Computed values

Task: estimate the r2SCAN meta-GGA result for ZrCoNiSn (F-43m).
Answer: lattice constant a 6.240 Å, density 8.953 g/cm³, mean distance to the nearest neighbour 2.702 Å and shortest distance between two atoms 2.702 Å

Task: estimate the r2SCAN meta-GGA result for Cd6S2SeTe3 (P3m1).
Answer: lattice constant a 4.424 Å and lattice constant c 21.75 Å

Task: estimate the r²SCAN+rVV10 result for a substitutional phosphorus impurity at the selenium site in ordered WS0.5Se0.5Te (P3m1) (substituted fraction x = 1/4).
Answer: lattice constant a 3.390 Å, lattice constant c 13.41 Å, mean distance from the doped site to its 3 nearest neighbours 2.391 Å and change in volume per atom -0.818 %

Task: estimate the r²SCAN+D3(BJ) result for HfZr2Se2Te4 (Cm).
Answer: lattice constant a 20.32 Å, lattice constant b 3.916 Å, lattice constant c 6.608 Å, density 6.499 g/cm³, mean distance to the nearest neighbour 2.765 Å and β of the conventional cell 90.41 °

Task: estimate the r2SCAN meta-GGA result for Cl substituting for S (next to 1 Hg and 3 Zn) in Cd2HgZn3S6 (P3m1) (1 in 18).
Answer: lattice constant a 3.995 Å, lattice constant c 20.03 Å, mean distance from the doped site to its 4 nearest neighbours 2.833 Å and change in volume per atom 2.794 %

Task: estimate the DFT (PBEsol) result for Ba4GeP (Fddd).
Answer: lattice constant a 10.89 Å, lattice constant b 10.92 Å and lattice constant c 15.43 Å

Task: estimate the r2SCAN meta-GGA result for Ti2RuSi2 (P4/mbm).
Answer: lattice constant a 6.156 Å, lattice constant c 3.838 Å, density 5.776 g/cm³, mean distance to the nearest neighbour 2.454 Å and mean distance from Ti to its 15 nearest neighbours 2.915 Å

Task: estimate the r2SCAN meta-GGA result for Cr substituting for Fe (12-fold site) in Fe2Ge (P-62m) (1 in 18) (remark: doubtful: the cells may differ in a second way, such as a distortion that only some of them made, so their differences needn't come from the stated change).
Answer: lattice constant a 6.600 Å, lattice constant c 3.038 Å, mean distance from the doped site to its 12 nearest neighbours 2.700 Å and change in volume per atom 1.432 %

Q: What does r2SCAN meta-GGA give for a substitutional carbon impurity at the silicon site (6-fold site) in Fe3Al2Si3 (P-1) (substituted fraction x = 1/12)?
A: The lattice constant a is 4.567 Å, the lattice constant b is 6.260 Å, the lattice constant c is 7.333 Å and the change in volume per atom is -0.906 %.

Q: What does r²SCAN+rVV10 give for Ti2MnSe6 (C2/m)?
A: The lattice constant a is 13.56 Å, the lattice constant b is 3.544 Å and the lattice constant c is 8.640 Å.

Task: estimate the r2SCAN meta-GGA result for TiRuCoAl (F-43m).
Answer: lattice constant a 5.917 Å, density 7.532 g/cm³, mean distance to the nearest neighbour 2.562 Å and shortest distance between two atoms 2.562 Å

Q: What does HSE06 hybrid DFT give for a substitutional tin impurity at the aluminum site in monoclinic AlNbO4 (substituted fraction x = 1/6)?
A: The lattice constant a is 12.25 Å, the lattice constant b is 3.796 Å, the lattice constant c is 6.528 Å, the mean distance from the doped site to its 6 nearest neighbours is 2.034 Å and the change in volume per atom is 3.312 %.

Task: estimate the r2SCAN meta-GGA result for a substitutional silicon impurity at the gallium site in ordered Ga0.25Al0.75Sb (P3m1) (substituted fraction x = 1/4).
Answer: lattice constant a 4.362 Å, lattice constant c 14.28 Å, mean distance from the doped site to its 4 nearest neighbours 2.656 Å and change in volume per atom 0.077 %

Task: estimate the DFT (PBEsol) result for La3Co2Ge4 (C2/m).
Answer: lattice constant a 11.37 Å, lattice constant b 4.166 Å, lattice constant c 8.162 Å, density 7.454 g/cm³, mean distance to the nearest neighbour 2.589 Å and β of the conventional cell 108.0 °

Task: estimate the r2SCAN meta-GGA result for RhPt2Ge4 (C2/m).
Answer: lattice constant a 12.22 Å, lattice constant b 3.428 Å, lattice constant c 6.260 Å, density 11.04 g/cm³, mean distance to the nearest neighbour 2.502 Å and β of the conventional cell 116.0 °

Q: What does r2SCAN meta-GGA give for Sn6SSe5 (C2/m)?
A: The lattice constant a is 7.323 Å, the lattice constant b is 12.72 Å, the lattice constant c is 7.332 Å, the density is 5.879 g/cm³, the mean distance to the nearest neighbour is 2.957 Å and the β of the conventional cell is 109.5 °.

Task: estimate the r²SCAN+D3(BJ) result for HfSTe (P21/m).
Answer: lattice constant a 6.543 Å, lattice constant b 3.803 Å, lattice constant c 6.683 Å, density 6.784 g/cm³, mean distance to the nearest neighbour 2.643 Å and β of the conventional cell 95.39 °

Task: estimate the r2SCAN meta-GGA result for a substitutional lithium impurity at the silver site (site 1 of 2) in Ag2GaSnSe4 (I-4) (substituted fraction x = 1/10).
Answer: lattice constant a 6.073 Å, lattice constant c 11.87 Å, mean distance from the doped site to its 4 nearest neighbours 2.609 Å and change in volume per atom -0.419 %

Q: What does DFT (PBEsol) give for a substitutional gold impurity at the niobium site in NbCo2 (Fd-3m) (substituted fraction x = 1/8)?
A: The lattice constant a is 6.644 Å, the mean distance from the doped site to its 16 nearest neighbours is 2.790 Å and the change in volume per atom is -0.067 %.

Task: estimate the DFT (PBEsol) result for Y5Ru2O12 (C2/m).
Answer: lattice constant a 12.24 Å, lattice constant b 5.739 Å, lattice constant c 7.297 Å, density 5.699 g/cm³, mean distance to the nearest neighbour 2.096 Å and β of the conventional cell 107.5 °

Q: What does r2SCAN meta-GGA give for a substitutional magnesium impurity at the ruthenium site in CsCl-type TiRu (substituted fraction x = 1/16)?
A: The lattice constant a is 3.077 Å, the mean distance from the doped site to its 8 nearest neighbours is 2.716 Å and the change in volume per atom is 1.019 %.

Q: What does r²SCAN+D3(BJ) give for ordered W0.5Mo0.5STe (P21/m)?
A: The lattice constant a is 6.014 Å, the lattice constant b is 3.251 Å and the lattice constant c is 14.42 Å.

Task: estimate the r2SCAN meta-GGA result for MnGe (P6/mmm).
Answer: lattice constant a 5.074 Å, lattice constant c 4.089 Å, density 6.970 g/cm³, mean distance to the nearest neighbour 2.519 Å and shortest distance between two atoms 2.515 Å

Q: What does r2SCAN meta-GGA give for a substitutional iron impurity at the nickel site in RhCo3Ni2Al6 (Fmmm) (substituted fraction x = 1/4) (remark: doubtful)?
A: The lattice constant a is 5.760 Å, the lattice constant b is 5.761 Å, the lattice constant c is 17.24 Å, the mean distance from the doped site to its 8 nearest neighbours is 2.462 Å and the change in volume per atom is -0.070 %.

Task: estimate the r2SCAN meta-GGA result for Cu substituting for Co in TaCo2Al (Fm-3m) (1 in 16).
Answer: lattice constant a 5.934 Å, mean distance from the doped site to its 8 nearest neighbours 2.591 Å and change in volume per atom 0.639 %

Task: estimate the HSE06 hybrid DFT result for chalcopyrite ZnSiAs2 (I-42d).
Answer: lattice constant a 7.955 Å, lattice constant b 7.955 Å, lattice constant c 10.92 Å, density 4.676 g/cm³, mean distance to the nearest neighbour 2.388 Å and mean distance from Zn to its 4 nearest neighbours 2.465 Å
Experimentally, ZnSiAs2 (I-42d) has a = 5.61, c = 10.88 Å (chalcopyrite, 298 K) and a density of 4.7 g/cm³ (chalcopyrite).

Q: What does r2SCAN meta-GGA give for Ti3Ir2Si3 (Cmcm)?
A: The lattice constant a is 3.819 Å, the lattice constant b is 10.03 Å and the lattice constant c is 12.38 Å.

Task: estimate the HSE06 hybrid DFT result for a substitutional cadmium impurity at the indium site (next to 1 Cl and 5 I) in ordered InCl0.25I0.75 (Cmmm) (substituted fraction x = 1/16) (remark: doubtful: the cells may differ in a second way, such as a distortion that only some of them made, so their differences needn't come from the stated change).
Answer: lattice constant a 9.650 Å, lattice constant b 14.07 Å, lattice constant c 4.861 Å, mean distance from the doped site to its 6 nearest neighbours 3.336 Å and change in volume per atom 0.398 %

Task: estimate the r2SCAN meta-GGA result for a substitutional cadmium impurity at the silicon site in cristobalite SiO2 (P41212) (substituted fraction x = 1/8).
Answer: lattice constant a 5.043 Å, lattice constant c 7.471 Å, mean distance from the doped site to its 4 nearest neighbours 2.107 Å and change in volume per atom 10.42 %

Task: estimate the r2SCAN meta-GGA result for ordered Cd0.875Hg0.125Se0.875Te0.125 (P3m1).
Answer: lattice constant a 4.382 Å and lattice constant c 28.59 Å

Q: What does r2SCAN meta-GGA give for MoAl4 (Cm)?
A: The lattice constant a is 5.238 Å, the lattice constant b is 17.70 Å, the lattice constant c is 5.195 Å and the β of the conventional cell is 99.65 °.

Task: estimate the r2SCAN meta-GGA result for Li substituting for Pb (site 2 of 3) in Pb3TiO5 (P21) (1 in 12).
Answer: lattice constant a 5.458 Å, lattice constant b 10.45 Å, lattice constant c 5.677 Å, mean distance from the doped site to its 4 nearest neighbours 2.151 Å and change in volume per atom -0.615 %